DFT results

## a-HfO2/a-SiO2 stack, Hf atom (bonded to 8 O at 2.04 to 2.34 Å; 3.2 Å from the defect's centre; 2.0 Å into the amorphous HfO2 from the interface) at interstitial O (charge 0; 3.4 Å into the amorphous HfO2 from the interface) in a stack
HSE06 ΔSCF results
remark: atoms' shifts narrowly missed their lab check; one small model of the interface; the frozen core made Hf's shifts 21% too large in test molecules
Hf 4f BE shift (reference: mean peak position inside the amorphous HfO2, defect absent): 0.22 eV

## monoclinic HfO2(010) between Mo(110) electrodes with 5.6 more O per nm², Hf atom (bonded to 6 O at 2.03 to 2.29 Å; 2.2 Å from the defect's centre; 3.2 Å into the monoclinic HfO2(010) from the electrode's outer plane) at an O vacancy (4.3 Å into the monoclinic HfO2(010) from the electrode's outer plane) in a stack
PBEsol ΔSCF on r2SCAN geometries results
remark: atoms' shifts narrowly missed their lab check; one small model of the interface; a lower structure may be missing; the shift's zero is unsure by a few tenths of an eV; the frozen core made Hf's shifts 21% too large in test molecules
binding-energy shift of the Hf 4f photoelectron line from its mean position in defect-free m-HfO2(010) at 3–5.5 Å from the metal: -0.49 eV
initial-state Hf 4f binding-energy shift with respect to the mean peak position 3–5.5 Å from the metal in monoclinic HfO2(010) without the defect: -0.20 eV
screening part of the Hf 4f XPS chemical shift, measured from the mean line position 3–5.5 Å away from the metal in (010)-oriented monoclinic HfO2 with the defect absent: -0.29 eV

## baddeleyite-type HfO2, vacancy-tin pair (VO–SnHf), charge -2, on the O site with 3 Hf at 2.04 to 2.14 Å, atom: Hf with 6 O at 2.05 to 2.27 Å, 2.0 Å from the defect
HSE06 ΔSCF on r2SCAN geometries results
remark: such values missed their lab check, which had only other elements; the frozen core may make Hf's shifts 10 to 20% too large
Hf 4f XPS chemical shift relative to the defect-free host: -0.86 eV

## a-HfO2/a-In3GaZn2O8 stack, Hf atom (bonded to 5 O at 2.00 to 2.19 Å and 1 N at 2.17 Å; bonded to the added N; 1.5 Å into the amorphous HfO2 from the interface) at N on O's site with added H (charge 0; 0.9 Å into the amorphous In3GaZn2O8 from the interface) in a stack
r2SCAN ΔSCF on HSE06 geometries results
remark: atoms' shifts narrowly missed their lab check; one small model of the interface; the frozen core made Hf's shifts 21% too large in test molecules
Hf 4f BE shift (reference: mean peak position inside the amorphous HfO2, defect absent): -0.34 eV

## monoclinic-phase HfO2(010) between two Pt(111) electrodes, Hf atom (bonded to 7 O at 2.03 to 2.57 Å; bonded to the added O; 2.9 Å into the monoclinic HfO2(010) from the electrode's outer plane) at interstitial O (1.9 Å into the monoclinic HfO2(010) from the electrode's outer plane) in a stack
LAK ΔSCF on r2SCAN geometries results
remark: atoms' shifts narrowly missed their lab check; one small model of the interface; the frozen core made Hf's shifts 21% too large in test molecules
ΔEB(Hf 4f) relative to the same atom in the defect-free system: -0.19 eV

## monoclinic HfO2(001) between Ti3AlC(001) electrodes, Hf atom (bonded to 5 O at 1.97 to 2.30 Å and 1 B at 2.58 Å; bonded to the added B; 2.6 Å into the monoclinic HfO2(001) from the electrode's outer plane) at interstitial B (0.6 Å outside the electrode's outer plane) in a stack
LAK ΔSCF on r2SCAN geometries results
remark: atoms' shifts narrowly missed their lab check; one small model of the interface; the stack's own moments are left out; without the defect, a final state screened by an electron from the metal, up to 1 eV under the poorly screened one; a final state screened by an electron from the metal, up to 1 eV under the poorly screened one; the frozen core made Hf's shifts 21% too large in test molecules
ΔEB(Hf 4f) relative to the same atom in the defect-free system: 0.18 eV

## a-HfO2 on monolayer WS2, Hf atom (bonded to 5 O at 2.00 to 2.29 Å and 1 Hf at 3.79 Å; 2.0 Å from the defect's centre; 5.5 Å into the amorphous HfO2 from the interface) at an O vacancy (charge 0; 4.2 Å into the amorphous HfO2 from the interface) in a stack
r2SCAN ΔSCF on HSE06+D3(BJ) geometries results
remark: atoms' shifts narrowly missed their lab check; one small model of the interface; the frozen core made Hf's shifts 21% too large in test molecules
Hf 4f BE shift (reference: mean peak position inside the amorphous HfO2, defect absent): -0.76 eV

## a-HfO2/a-InGaZn4O7 stack, Hf atom (bonded to 5 O at 2.03 to 2.22 Å and 1 N at 2.34 Å; bonded to the added N; 0.4 Å into the amorphous HfO2 from the interface) at an O vacancy with added N (charge +1; 0.2 Å into the amorphous HfO2 from the interface) in a stack
r2SCAN ΔSCF on HSE06 geometries results
remark: atoms' shifts narrowly missed their lab check; one small model of the interface; the frozen core made Hf's shifts 21% too large in test molecules
ΔEB(Hf 4f) relative to the same atom in the defect-free system: 0.12 eV